Calculated properties

1. RbCuBr3 (space group Pbcn): r²SCAN ρ 4.24 g/cm3, decomposition energy (negative if stable) 7 meV atom⁻¹, cohesive energy per atom 2.79 eV atom⁻¹
2. Gd2Pd2In (space group P4/mbm): r²SCAN maximum local moment m_max 7.07 μB, saturation magnetization 0.00 T, magnitude of the spin polarisation of the Fermi-level density of states 0.0 %, FM stabilisation energy against the most favourable competing order -10 meV per magnetic atom
3. NiSe₂I₂Br₄ (space group P1̄): r2SCAN+rVV10 lattice energy 162.7 kJ mol⁻¹
4. K2NaInF6 (space group Fm-3m): PBE0 formation enthalpy -2.86 eV atom⁻¹
5. Ti₂Ta₄Ni₃ (space group I4/mcm): r²SCAN bulk elastic modulus 201 GPa
6. Na₄TiS₄ (space group P4̄2₁c): r2SCAN+rVV10 average volume per atom 22.4 Å³ per atom
7. Rb₃ScF₆ (space group R3̄): HSE theoretical minimum direct energy gap 8.67 eV
8. KFeSe₂ (space group C2/c): r2SCAN+rVV10 ρ 3.88 g/cm3, decomposition energy (negative if stable) -53 meV atom⁻¹, cohesive energy per atom 3.72 eV atom⁻¹